crystal, system, functional, remark, result
Si-H bond cleavage in Si(SiH₃)(OH)₂-H (Si cluster model) by aqueous HF, "3 added explicit waters, c(etchant) = 1 mol/L, along the associative path", ωB97M-V/C-PCM//B3LYP-D4, this method missed its lab check; the change with temperature is unreliable, base-10 logarithm of the per-bond Eyring rate in s⁻¹ at 80 °C and an etchant concentration of 1 mol L⁻¹ 1.6
aqueous cleavage of the Si-F bond of Si(SiH3)3-F (a cluster model of silicon after a halogen's etch) by HO2⁻ (keeping its O-O bond), "3 added explicit waters, c(etchant) = 1 mol/L, along the associative path", LC-ωPBE-D3(BJ)/SMD//B3LYP-D4, this method missed its lab check; the change with temperature is unreliable, base-10 logarithm of the per-bond Eyring rate in s⁻¹ at 80 °C and an etchant concentration of 1 mol L⁻¹ 5.7
the aqueous cleavage of the Si-Si bond of SiH(OH)-SiH2 in the ring SiH(OH)(SiH2)4 (a cluster model of amorphous silicon) by HF, "3 further explicit waters, etchant at 1 mol/L, associative path", LC-ωPBE-D3(BJ)/SMD//B3LYP-D4, this method missed its lab check; the change with temperature is unreliable, base-10 logarithm of the per-bond Eyring rate in s⁻¹ at 80 °C and an etchant concentration of 1 mol L⁻¹ -1.5
aqueous cleavage of the Ge-H bond of GeH(GeH3)2-H (a cluster model of germanium) by F⁻ with NH4⁺, "3 extra explicit H2O, [preassociated etchant] = 1 M, direct route, no adduct", r2SCAN-D4/SMD//B3LYP-D4, this method missed its lab check; the change with temperature is unreliable; ωB97M-V's barriers for Ge and SiGe are far above those from measured etch rates, log10 of the pseudo-first-order Eyring rate constant per bond in s⁻¹ at 80 °C and 1 mol/L preassociated etchant -8.5
aqueous-phase B–N bond scission by HF + H₃O⁺ in the SiBN model cluster B(OH)₂-NHSiH₃, "3 additional explicit water molecules, 1 M preassociated etchant, associative pathway", LC-ωPBE-D3(BJ)/SMD//B3LYP-D4, this method missed its lab check; the change with temperature is unreliable, log10 of the pseudo-first-order Eyring rate constant per bond in s⁻¹ at 80 °C and 1 mol/L preassociated etchant 5.4
"combined attack of HF and H₃O⁺ in aqueous solution that cleaves the Si–N bond at a SiF-NH vertex of the Si₄(NH)₆ cage (silicon nitride cluster model, H on the other vertices)", "3 additional explicit water molecules, 1 M preassociated etchant, associative pathway", PBE0-D3(BJ)/SMD//B3LYP-D4, this method missed its lab check; the change with temperature is unreliable; ωB97M-V's Si-N barriers are far below those from measured etch rates, log10 of the pseudo-first-order Eyring rate constant per bond in s⁻¹ at 80 °C and 1 mol/L preassociated etchant 10.4
reaction in which HO₂⁻ in water oxidizes the silicon–silicon bond of the Si model cluster Si(SiH₃)₃-SiH₃, "3 additional explicit water molecules, 1 M etchant, stepwise oxidation", LC-ωPBE-D3(BJ)/SMD//B3LYP-D4, this method missed its lab check; the change with temperature is unreliable, base-10 logarithm of the per-bond Eyring rate in s⁻¹ at 80 °C and an etchant concentration of 1 mol L⁻¹ 0.9
aqueous cleavage of the Si-O bond of SiF3-OSi(CH3)3 (a cluster model of a silylated oxide or low-k film) by water (helped by H3PO4), "3 added explicit waters, c(etchant) = 1 mol/L, along the associative path", LC-ωPBE-D3(BJ)/SMD//B3LYP-D4, this method missed its lab check; the change with temperature is unreliable, base-10 logarithm of the per-bond Eyring rate in s⁻¹ at 80 °C and an etchant concentration of 1 mol L⁻¹ 2.4; base-10 logarithm of the per-bond Eyring rate in s⁻¹ at 160 °C and an etchant concentration of 1 mol L⁻¹ 2.2
wet-etch step in which aqueous OH⁻ cleaves SiH₂F-H at the Si-H bond, "3 added explicit waters, c(etchant) = 1 mol/L, along the associative path", DLPNO-CCSD(T)/CBS//B3LYP-D4 plus ωB97M-V/SMD solvation, this method missed its lab check; the change with temperature is unreliable, base-10 logarithm of the per-bond Eyring rate in s⁻¹ at 80 °C and an etchant concentration of 1 mol L⁻¹ 3.6
splitting of the Si–Si bond of the SiGe model cluster SiH₂(OH)-Si(SiH₃)(GeH₃)₂ in water with OH⁻ as the etching species, "direct reaction in 1 M etchant without forming an adduct, 3 extra explicit solvent waters", LC-ωPBE-D3(BJ)/SMD//B3LYP-D4, this method missed its lab check; the change with temperature is unreliable, base-10 logarithm of the per-bond Eyring rate in s⁻¹ at 80 °C and an etchant concentration of 1 mol L⁻¹ 1.2
aqueous cleavage of the Si-N bond of Si(OPO(OH)2)(OH)2-NHSiH3 (a cluster model of nitride in phosphoric acid) by F⁻, "3 added explicit waters, c(etchant) = 1 mol/L, along the associative path", r2SCAN-D4/SMD//B3LYP-D4, this method missed its lab check; the change with temperature is unreliable; ωB97M-V's Si-N barriers are far below those from measured etch rates, base-10 logarithm of the per-bond Eyring rate in s⁻¹ at 80 °C and an etchant concentration of 1 mol L⁻¹ 8.2
the aqueous cleavage of the Si-N bond of Si(NH2)3-NHSi(NH2)3 (a cluster model of silicon nitride) by HF with H3O⁺, "3 further explicit waters, etchant at 1 mol/L, its parts already together, associative path", LC-ωPBE-D3(BJ)/SMD//B3LYP-D4, "this method missed its lab check; the change with temperature is unreliable; probably overstates the barrier, as another protonated group would leave first; ωB97M-V's Si-N barriers are far below those from measured etch rates", log10 of the pseudo-first-order Eyring rate constant per bond in s⁻¹ at 80 °C and 1 mol/L preassociated etchant 4.6